an O vacancy in amorphous In-Ta oxide (In:Ta = 5:1), mean over 3 sites with 2 In + 1 Ta around the O site; hybrid DFT (HSE06) (remark: a learned potential made the glass; not checked against measurements; the RPA puts such levels lower in energy; single trapped electrons weren't searched, and may be lower in hybrids; at some sites another trap is over 1 eV lower); +2/0 transition level below the conduction band, with both charges kept at one site -0.24 eV
fluorinated anatase TiO2(001), with 4.7 terminal F per nm², recoil ejection of TiF from the surface, single trajectory, 15.42 eV kick to the whole TiF group along the outward normal (4 Ti-O surface bonds, Ti 1.45 Å below the topmost atom), 1.28 nm² cell at 0 K, fragment taken as the kicked atoms with the ligands they carried, less any lost on the way; r²SCAN molecular dynamics; rise of the departing fragment at 8.05 fs 0.53 Å; rise of the departing fragment at 16.15 fs 1.02 Å; rise of the departing fragment at 26 fs 1.54 Å; rise of the departing fragment at 37.24 fs 2.01 Å; rise of the departing fragment at 53.52 fs 2.54 Å; rise of the departing fragment at 74.21 fs 3.02 Å
single Ru adatom at an A step (with a square microfacet), with Mn in every third site of its edge, of Ru(0001); transition-state theory on RPBE with PBEsol's prefactor (remark: the same calculation in r2SCAN+rVV10 missed its lab check on barriers; the added element's arrangement is assumed); terrace hopping rate per path at 25 °C 1.9 s⁻¹; terrace hopping rate per path at 100 °C 550 s⁻¹; terrace hopping rate per path at 250 °C 350000 s⁻¹; terrace hopping rate per path at 400 °C 1.3e+07 s⁻¹
β-Ga2O3, Nb(Ga), octahedrally coordinated Ga site, +1 charge state, 1 unpaired electron; DFT-PBEsol; minimum principal value of the onsite force-constant tensor Φ_ii of the niobium atom 20.0 eV/Å²; on-site IFC of Nb (intermediate axis) 24.6 eV/Å²; maximum principal value of the onsite force-constant tensor Φ_ii of the niobium atom 32.7 eV/Å²
Si [Fd-3m], Zr on Si's site at the Frank partial of interstitial type, Burgers vector 1/3⟨111⟩, line along ⟨110⟩, fault plane (111), core structure: 5/7 ring, with every atom fourfold, one defect per 15.4 Å of line; HSE06 on r²SCAN geometries (remark: the same calculation in r2SCAN missed its lab check); defect–dislocation binding energy at E_F = E_V + 0.19 eV, positive for attraction 2.32 eV; defect–dislocation binding energy at E_F = E_V + 0.8 eV, positive for attraction 2.25 eV
Co_i in amorphous AlN, for q = -1, averaged over cells with only the lowest-energy site of each counted; DFT (r2SCAN) (remark: a learned potential made the glass); q_Bader(Co) -0.72 e; net spin moment 1.3 μ_B
C [Fd-3m], S on C's site at the 90° Shockley partial, Burgers vector 1/6⟨112⟩, line along ⟨110⟩, glide plane (111), core structure: glide set, with the double-period reconstruction, one defect per 10.1 Å of line; DFT (r2SCAN) (remark: this method missed its lab check in Si); E_b to the dislocation (E_b > 0 attractive), E_F at midgap, q_core = 0, q_bulk = +1 4.24 eV; E_b to the dislocation (q = +2, E_b > 0 attractive) 1.76 eV; E_b to the dislocation (q = +1, E_b > 0 attractive) 3.24 eV; E_b to the dislocation (q = 0, E_b > 0 attractive) 5.23 eV; E_b to the dislocation (q = -1, E_b > 0 attractive) 6.18 eV
Ir(111)-(2×2) with 0.25 ML of O in fcc sites, Cl atom (in Cl3MoO; bonded to Mo, and to Ir of the surface) of reacted MoOCl4 (split into Cl3MoO (on Ir and O) and Cl (on Ir)), adsorbate coverage of 0.98 per nm²; PBEsol ΔSCF on r²SCAN+rVV10 geometries (remark: not checked against measurements; other products may be lower); Cl 2p3/2 binding energy shift relative to Cl bonded to Mo in gas-phase MoOCl4 (work function of the adsorbate-free surface added) -1.86 eV
hydroxylated m-HfO2(-111) with 2.3 terminal and 2.3 bridging OH groups per nm², band of the twist of CH2 bonded to C and Si (mixed with the rock of CH3 bonded to C; the lower in wavenumber of 2 such; one mode per cell) at the reacting site after the step O-H* + Si(nPr)Cl3 → O-Si(nPr)Cl2* + HCl, supercell cross-section 1.3 nm²; r²SCAN+rVV10 (remark: such values missed their lab check in r2SCAN+rVV10; the product may have lower forms); harmonic wavenumber 1023 cm^-1; ω_harm (D in place of H) 753 cm^-1
clean NiSi(010) slab (Miller indices referred to the Pnma cell with b shortest), C atom (bonded to 3 H and C; one of 6 alike) of intact adsorbed W(NtBu)2(NMe2)2, adsorbate coverage of 0.44 per nm²; RPBE ΔSCF on r²SCAN+rVV10 geometries (remark: not checked against measurements; the thin slab distorts; the surface is metastable, as it has a lower form; partly dissociated, with a bond stretched by over 18%; a charge-transfer final state, so the main line may lie higher); core-level C 1s binding-energy shift (relative to C bonded to 3 H and C in gaseous W(NtBu)2(NMe2)2, after adding the adsorbate-free surface's work function) -0.10 eV
reaction MoO2(acac)2* → MoO2(CH3C(O)CHC(CH2)O)(acac)* + H* on Mo(321) precovered with 7.8 O per nm², 1.67 nm² cell, acac: acetylacetonate; harmonic transition-state theory on rev-vdW-DF2 (remark: this method missed its lab check on clean surfaces' barriers; may be too fast, as any rise to the separated fragments isn't counted); decadic logarithm of the forward rate coefficient in s⁻¹ at 200 °C 8.4; decadic logarithm of the forward rate coefficient in s⁻¹ at 300 °C 8.8; decadic logarithm of the forward rate coefficient in s⁻¹ at 400 °C 9.1; log10 of the reactive sticking coefficient at 300 °C, neglecting site blocking by the layer 0.0
reconstructed a-SiO2 surface with OH, where Cl has displaced OH at 0.7 per square nanometre, recoil ejection of Cl from the surface, primary knock-on atom Cl, 0.81 Å deeper than the outermost atom, 1 Cl–Si bond to the slab, directed along the normal toward vacuum, 1.45 nm² cell, 0 K; RPBE on r²SCAN geometries (remark: not checked against measurements; a learned potential made the glass); unrelaxed removal energy of neutral Cl (all atoms fixed) 4.74 eV
amorphous In-Ga oxide (In:Ga = 1:5), O atom (bonded to 3 Ga; 3.04 Å from the defect) at an O vacancy (charge +2; the missing O was bonded to 3 Ga; nearest metals Ga at 1.9 Å, Ga at 1.9 Å, Ga at 2.0 Å, Ga at 3.5 Å and Ga at 3.6 Å); LAK on r²SCAN geometries (remark: such values missed their lab check; a learned potential made the glass); ¹⁷O NMR quadrupolar coupling parameter C_Q 4.20 MHz
amorphous GaZnO_x (Ga/Zn = 1/5), Zn atom (bonded to 4 O; 2.55 Å from the defect) at interstitial H (charge +1; as a hydroxyl; nearest metals Zn at 2.5 Å, Zn at 2.5 Å, Zn at 2.6 Å, Zn at 2.8 Å and Zn at 2.9 Å); DFT (r2SCAN) (remark: not checked against measurements; a learned potential made the glass; includes a lasting rearrangement of the glass; without the cell's charged background, about 0.2 eV higher per unit of positive charge; with the core hole its sign may differ); initial-state contribution to the Zn 1s binding energy shift from the average over Zn atoms in the defect-free film 0.08 eV; initial-state Zn 1s core-level binding energy shift relative to the same atom in the defect-free structure 0.04 eV
the reaction CH2CH* → CH2C* + H* on Rh(100); rev-vdW-DF2 (remark: not checked against measurements); reaction energy with each species adsorbed separately -0.35 eV
beta-Si3N4 [P6_3/m], Tc(Si), M_tot = 1 μ_B at q = +2, M_tot = 2 μ_B at q = +1; DFT (r2SCAN) (remark: one charge would lose its carrier to a band; such energies were too low in their lab check); vertical PL energy, conduction band electron captured by the defect at q = +2 4.49 eV; vertical valence-band-to-defect transition energy, initial charge +2 0.50 eV